compound; symmetry; method; mixing enthalpy with respect to Pm-3m Ni3In and Pm-3m Ni3Sb [meV/atom]; ν (Hill average); aggregate compressional wave velocity V_P [km/s]; aggregate shear-wave velocity V_S [km/s]; Debye temperature from elastic constants [K]
In2 Ni9 Sb1; P-3m1; PBEsol; -23.28; 0.317; 5.427; 2.810; 404.2